| Formula | Symmetry | Case | Functional | Remark | Result |
|---|---|---|---|---|---|
| Ca<sub>2</sub>CrVO<sub>7</sub> (010) | Cm, monoclinic | Ca termination above 2 O, from the bulk band edges | HSE | - | ionization energy 5.27 eV |
| CaP<sub>4</sub>O<sub>11</sub> | Cmce, orthorhombic | V<sub>O</sub> center, 16g site at (0.13, 0.15, 0.6), under growth conditions most favorable to the defect | r2SCAN with HSE06 band edges | further charges may be stable | formation energy with Fermi level in mid gap 0.69 eV |
| SbTe<sub>5</sub> | P2/m, monoclinic | - | r2SCAN+rVV10 | - | calculated layer band gap 0.00 eV |
| Mg<sub>2</sub>Ga<sub>2</sub>SeS<sub>4</sub> | P-3m1, trigonal | - | HSE | - | calculated layer band gap 1.47 eV |
| Sr<sub>5</sub>P<sub>8</sub> | C2/m, monoclinic | O<sub>P</sub> center, Wyckoff 4i, at 0.29 0 0.74 in direct coordinates | DD-RSH-CAM | - | transition level above valence band (+1/-1) 1.50 eV; transition level below conduction band (+1/-1) 0.48 eV |
| zincblende GeSi | - | Ru<sub>Ge</sub> center | r2SCAN with HSE06 band edges | further charges may be stable | unpaired electrons (charge 0) 0.00; unpaired electrons (charge -1) 1 |
| LaCuOSe | P4/nmm, tetragonal | Mg<sub>Cu</sub> center | r2SCAN with HSE06 band edges | further charges may be stable | transition level above valence band (+1/-1) 2.23 eV; transition level below conduction band (+1/-1) 0.49 eV |
| Y<sub>2</sub>CSe (10-11) | R-3m, rhombohedral | half a layer of Se termination above Y | r²SCAN | - | tensile surface stress averaged over directions 1.3 N/m |